One Kr atom in HfO2 glass (one cell's bottleneck, TS, ring atoms: 5 Hf + 5 O, center to nearest atom of undisturbed glass: 0.69 Å, shortest contact: Kr–Hf 2.53 Å) was studied in r2SCAN+rVV10 (remark: a learned potential made the glass; bonds of the glass change; a lower path may be missing), where its highest harmonic eigenfrequency of the guest with the glass immobilised equals 240 cm^-1 and its harmonic wavenumber ν̃ of the 2nd highest guest mode in a rigid glass matrix equals 180 cm^-1.